Computed values

amorphous In50Hf24Zn14Sn12 oxide was studied in r2SCAN+rVV10 (remark: a learned potential made the glass; this method failed its lab check; its conductivities tend to be low), where its Allen-Feldman thermal conductivity at 600 K equals 0.902 W/(m K). amorphous Hf72Sr28 oxynitride with 29% N was studied in r2SCAN+rVV10 (remark: a learned potential made the glass; this method failed its lab check; its conductivities tend to be low), where its Allen-Feldman thermal conductivity at 100 K equals 0.384 W/(m K), its Allen-Feldman thermal conductivity at 150 K equals 0.501 W/(m K), its Allen-Feldman thermal conductivity at 200 K equals 0.588 W/(m K), its Allen-Feldman thermal conductivity at 250 K equals 0.650 W/(m K), its Allen-Feldman thermal conductivity at 400 K equals 0.749 W/(m K) and its Allen-Feldman thermal conductivity at 500 K equals 0.779 W/(m K). Within r2SCAN+rVV10, melt-quenched amorphous Si$_{73}$H$_{27}$ (density 2.288 g/cm³) (remark: a learned potential made the glass; this method failed its lab check; its conductivities tend to be low) is found to have an Allen-Feldman thermal conductivity at 600 K of 0.661 W/(m K). Within r2SCAN+rVV10, melt-quenched amorphous La$_{0.66}$Al$_{0.34}$O$_{1.167}$N$_{0.222}$ (remark: a learned potential made the glass; this method failed its lab check; its conductivities tend to be low) is found to have an Allen-Feldman thermal conductivity at 600 K of 0.823 W/(m K). Within r2SCAN+rVV10, melt-quenched amorphous 60Al$_{2}$O$_{3}$–40SrO (mol%) (remark: a learned potential made the glass; this method failed its lab check; its conductivities tend to be low) is found to have an Allen-Feldman thermal conductivity at 600 K of 1.13 W/(m K). Within r2SCAN+rVV10, melt-quenched amorphous 77.3SnO$_{2}$–22.7In$_{2}$O$_{3}$ (mol%) (remark: a learned potential made the glass; this method failed its lab check; its conductivities tend to be low) is found to have an Allen-Feldman thermal conductivity at 600 K of 0.929 W/(m K). amorphous Ti74Ta19Ba7 oxide was studied in r2SCAN+rVV10 (remark: a learned potential made the glass; this method failed its lab check; its conductivities tend to be low), where its Allen-Feldman thermal conductivity at 100 K equals 0.431 W/(m K), its Allen-Feldman thermal conductivity at 150 K equals 0.625 W/(m K), its Allen-Feldman thermal conductivity at 200 K equals 0.769 W/(m K), its Allen-Feldman thermal conductivity at 250 K equals 0.873 W/(m K), its Allen-Feldman thermal conductivity at 400 K equals 1.04 W/(m K) and its Allen-Feldman thermal conductivity at 500 K equals 1.10 W/(m K). melt-quenched amorphous Sb$_{50}$Se$_{25}$Te$_{25}$ was studied in r2SCAN+rVV10 (remark: a learned potential made the glass; this method failed its lab check; its conductivities tend to be low), where its Allen-Feldman thermal conductivity at 600 K equals 0.163 W/(m K). melt-quenched amorphous Si$_{33}$S$_{67}$ was studied in r2SCAN+rVV10 (remark: a learned potential made the glass; this method failed its lab check; its conductivities tend to be low), where its Allen-Feldman thermal conductivity at 600 K equals 0.257 W/(m K). melt-quenched amorphous 84.4SiO$_{2}$–9.2P$_{2}$O$_{5}$–6.4B$_{2}$O$_{3}$ (mol%) was studied in r2SCAN+rVV10 (remark: a learned potential made the glass; this method failed its lab check; its conductivities tend to be low), where its Allen-Feldman thermal conductivity at 600 K equals 1.00 W/(m K). melt-quenched amorphous 78HfO$_{2}$–22SiO$_{2}$ (mol%) was studied in r2SCAN+rVV10 (remark: a learned potential made the glass; this method failed its lab check; its conductivities tend to be low), where its Allen-Feldman thermal conductivity at 100 K equals 0.355 W/(m K), its Allen-Feldman thermal conductivity at 150 K equals 0.483 W/(m K), its Allen-Feldman thermal conductivity at 200 K equals 0.580 W/(m K), its Allen-Feldman thermal conductivity at 250 K equals 0.652 W/(m K), its Allen-Feldman thermal conductivity at 400 K equals 0.772 W/(m K) and its Allen-Feldman thermal conductivity at 500 K equals 0.810 W/(m K). melt-quenched amorphous 31.6La$_{2}$O$_{3}$–57.9HfO$_{2}$–10.5ZrO$_{2}$ (mol%) was studied in r2SCAN+rVV10 (remark: a learned potential made the glass; this method failed its lab check; its conductivities tend to be low), where its Allen-Feldman thermal conductivity at 600 K equals 0.868 W/(m K). melt-quenched amorphous Si$_{0.94}$B$_{0.06}$O$_{0.251}$N$_{1.146}$ was studied in r2SCAN+rVV10 (remark: a learned potential made the glass; this method failed its lab check; its conductivities tend to be low), where its Allen-Feldman thermal conductivity at 600 K equals 1.74 W/(m K). melt-quenched amorphous 77.3TiO$_{2}$–14.7Ta$_{2}$O$_{5}$–8La$_{2}$O$_{3}$ (mol%) was studied in r2SCAN+rVV10 (remark: a learned potential made the glass; this method failed its lab check; its conductivities tend to be low), where its Allen-Feldman thermal conductivity at 600 K equals 1.09 W/(m K). melt-quenched amorphous 73SiO$_{2}$–12.4Na$_{2}$O–14.6BaO (mol%) was studied in r2SCAN+rVV10 (remark: a learned potential made the glass; this method failed its lab check; its conductivities tend to be low), where its Allen-Feldman thermal conductivity at 100 K equals 0.354 W/(m K), its Allen-Feldman thermal conductivity at 150 K equals 0.466 W/(m K), its Allen-Feldman thermal conductivity at 200 K equals 0.542 W/(m K), its Allen-Feldman thermal conductivity at 250 K equals 0.598 W/(m K), its Allen-Feldman thermal conductivity at 400 K equals 0.700 W/(m K) and its Allen-Feldman thermal conductivity at 500 K equals 0.738 W/(m K). Within r2SCAN+rVV10, amorphous Y93Hf7 oxide (remark: a learned potential made the glass; this method failed its lab check; its conductivities tend to be low) is found to have an Allen-Feldman thermal conductivity at 600 K of 1.04 W/(m K). melt-quenched amorphous Ge$_{28}$Si$_{20}$Te$_{30}$Se$_{22}$ was studied in r2SCAN+rVV10 (remark: a learned potential made the glass; this method failed its lab check; its conductivities tend to be low), where its Allen-Feldman thermal conductivity at 100 K equals 0.141 W/(m K), its Allen-Feldman thermal conductivity at 150 K equals 0.148 W/(m K), its Allen-Feldman thermal conductivity at 200 K equals 0.152 W/(m K), its Allen-Feldman thermal conductivity at 250 K equals 0.154 W/(m K), its Allen-Feldman thermal conductivity at 400 K equals 0.156 W/(m K) and its Allen-Feldman thermal conductivity at 500 K equals 0.156 W/(m K). melt-quenched amorphous 73.9ZrO$_{2}$–17.4HfO$_{2}$–8.7Y$_{2}$O$_{3}$ (mol%) was studied in r2SCAN+rVV10 (remark: a learned potential made the glass; this method failed its lab check; its conductivities tend to be low), where its Allen-Feldman thermal conductivity at 100 K equals 0.480 W/(m K), its Allen-Feldman thermal conductivity at 150 K equals 0.681 W/(m K), its Allen-Feldman thermal conductivity at 200 K equals 0.824 W/(m K), its Allen-Feldman thermal conductivity at 250 K equals 0.922 W/(m K), its Allen-Feldman thermal conductivity at 400 K equals 1.07 W/(m K) and its Allen-Feldman thermal conductivity at 500 K equals 1.12 W/(m K). Within r2SCAN+rVV10, amorphous Zn57Si30Ge13 oxide (remark: a learned potential made the glass; this method failed its lab check; its conductivities tend to be low) is found to have an Allen-Feldman thermal conductivity at 600 K of 0.735 W/(m K). melt-quenched amorphous 70.8Ta$_{2}$O$_{5}$–23HfO$_{2}$–6.2Sc$_{2}$O$_{3}$ (mol%) was studied in r2SCAN+rVV10 (remark: a learned potential made the glass; this method failed its lab check; its conductivities tend to be low), where its Allen-Feldman thermal conductivity at 100 K equals 0.360 W/(m K), its Allen-Feldman thermal conductivity at 150 K equals 0.483 W/(m K), its Allen-Feldman thermal conductivity at 200 K equals 0.573 W/(m K), its Allen-Feldman thermal conductivity at 250 K equals 0.639 W/(m K), its Allen-Feldman thermal conductivity at 400 K equals 0.753 W/(m K) and its Allen-Feldman thermal conductivity at 500 K equals 0.791 W/(m K). Within r2SCAN+rVV10, melt-quenched amorphous 88.3SnO$_{2}$–11.7In$_{2}$O$_{3}$ (mol%) (remark: a learned potential made the glass; this method failed its lab check; its conductivities tend to be low) is found to have an Allen-Feldman thermal conductivity at 600 K of 0.930 W/(m K). melt-quenched amorphous 78.8SiO$_{2}$–16.4Y$_{2}$O$_{3}$–4.8Al$_{2}$O$_{3}$ (mol%) was studied in r2SCAN+rVV10 (remark: a learned potential made the glass; this method failed its lab check; its conductivities tend to be low), where its Allen-Feldman thermal conductivity at 600 K equals 0.893 W/(m K). Within r2SCAN+rVV10, melt-quenched amorphous Sb$_{30}$P$_{8}$Te$_{62}$ (remark: a learned potential made the glass; this method failed its lab check; its conductivities tend to be low) is found to have an Allen-Feldman thermal conductivity at 100 K of 0.149 W/(m K), an Allen-Feldman thermal conductivity at 150 K of 0.155 W/(m K), an Allen-Feldman thermal conductivity at 200 K of 0.158 W/(m K), an Allen-Feldman thermal conductivity at 250 K of 0.159 W/(m K), an Allen-Feldman thermal conductivity at 400 K of 0.160 W/(m K) and an Allen-Feldman thermal conductivity at 500 K of 0.160 W/(m K). melt-quenched amorphous 78.6In$_{2}$O$_{3}$–21.4ZnO (mol%) was studied in r2SCAN+rVV10 (remark: a learned potential made the glass; this method failed its lab check; its conductivities tend to be low), where its Allen-Feldman thermal conductivity at 100 K equals 0.459 W/(m K), its Allen-Feldman thermal conductivity at 150 K equals 0.601 W/(m K), its Allen-Feldman thermal conductivity at 200 K equals 0.699 W/(m K), its Allen-Feldman thermal conductivity at 250 K equals 0.765 W/(m K), its Allen-Feldman thermal conductivity at 400 K equals 0.863 W/(m K) and its Allen-Feldman thermal conductivity at 500 K equals 0.891 W/(m K). Within r2SCAN+rVV10, amorphous C56B35H9 at 2.450 g/cm³ (remark: a learned potential made the glass; this method failed its lab check; its conductivities tend to be low) is found to have an Allen-Feldman thermal conductivity at 600 K of 2.50 W/(m K). Within r2SCAN+rVV10, melt-quenched amorphous As$_{20}$Sb$_{11}$Te$_{69}$ (remark: a learned potential made the glass; this method failed its lab check; its conductivities tend to be low) is found to have an Allen-Feldman thermal conductivity at 100 K of 0.133 W/(m K), an Allen-Feldman thermal conductivity at 150 K of 0.137 W/(m K), an Allen-Feldman thermal conductivity at 200 K of 0.139 W/(m K), an Allen-Feldman thermal conductivity at 250 K of 0.140 W/(m K), an Allen-Feldman thermal conductivity at 400 K of 0.141 W/(m K) and an Allen-Feldman thermal conductivity at 500 K of 0.141 W/(m K). amorphous Sb55In13Se32 was studied in r2SCAN+rVV10 (remark: a learned potential made the glass; this method failed its lab check; its conductivities tend to be low), where its Allen-Feldman thermal conductivity at 100 K equals 0.166 W/(m K), its Allen-Feldman thermal conductivity at 150 K equals 0.174 W/(m K), its Allen-Feldman thermal conductivity at 200 K equals 0.178 W/(m K), its Allen-Feldman thermal conductivity at 250 K equals 0.179 W/(m K), its Allen-Feldman thermal conductivity at 400 K equals 0.181 W/(m K) and its Allen-Feldman thermal conductivity at 500 K equals 0.182 W/(m K). Within r2SCAN+rVV10, melt-quenched amorphous Ge$_{13}$Se$_{55}$Te$_{32}$ (remark: a learned potential made the glass; this method failed its lab check; its conductivities tend to be low) is found to have an Allen-Feldman thermal conductivity at 100 K of 0.123 W/(m K), an Allen-Feldman thermal conductivity at 150 K of 0.127 W/(m K), an Allen-Feldman thermal conductivity at 200 K of 0.129 W/(m K), an Allen-Feldman thermal conductivity at 250 K of 0.130 W/(m K), an Allen-Feldman thermal conductivity at 400 K of 0.131 W/(m K) and an Allen-Feldman thermal conductivity at 500 K of 0.131 W/(m K). melt-quenched amorphous 59.2ZrO$_{2}$–19.1Sc$_{2}$O$_{3}$–12.5Ta$_{2}$O$_{5}$–9.2MgO (mol%) was studied in r2SCAN+rVV10 (remark: a learned potential made the glass; this method failed its lab check; its conductivities tend to be low), where its Allen-Feldman thermal conductivity at 600 K equals 1.17 W/(m K). Within r2SCAN+rVV10, melt-quenched amorphous Si$_{0.87}$Sr$_{0.13}$O$_{0.462}$N$_{0.939}$ (remark: a learned potential made the glass; this method failed its lab check; its conductivities tend to be low) is found to have an Allen-Feldman thermal conductivity at 100 K of 0.390 W/(m K), an Allen-Feldman thermal conductivity at 150 K of 0.605 W/(m K), an Allen-Feldman thermal conductivity at 200 K of 0.768 W/(m K), an Allen-Feldman thermal conductivity at 250 K of 0.891 W/(m K), an Allen-Feldman thermal conductivity at 400 K of 1.11 W/(m K) and an Allen-Feldman thermal conductivity at 500 K of 1.19 W/(m K). Within r2SCAN+rVV10, amorphous Y55Hf20Zr20Si5 oxide (remark: a learned potential made the glass; this method failed its lab check; its conductivities tend to be low) is found to have an Allen-Feldman thermal conductivity at 100 K of 0.461 W/(m K), an Allen-Feldman thermal conductivity at 150 K of 0.633 W/(m K), an Allen-Feldman thermal conductivity at 200 K of 0.750 W/(m K), an Allen-Feldman thermal conductivity at 250 K of 0.830 W/(m K), an Allen-Feldman thermal conductivity at 400 K of 0.951 W/(m K) and an Allen-Feldman thermal conductivity at 500 K of 0.986 W/(m K). melt-quenched amorphous 55SiO$_{2}$–37CaO–8TiO$_{2}$ (mol%) was studied in r2SCAN+rVV10 (remark: a learned potential made the glass; this method failed its lab check; its conductivities tend to be low), where its Allen-Feldman thermal conductivity at 100 K equals 0.441 W/(m K), its Allen-Feldman thermal conductivity at 150 K equals 0.595 W/(m K), its Allen-Feldman thermal conductivity at 200 K equals 0.694 W/(m K), its Allen-Feldman thermal conductivity at 250 K equals 0.762 W/(m K), its Allen-Feldman thermal conductivity at 400 K equals 0.877 W/(m K) and its Allen-Feldman thermal conductivity at 500 K equals 0.918 W/(m K).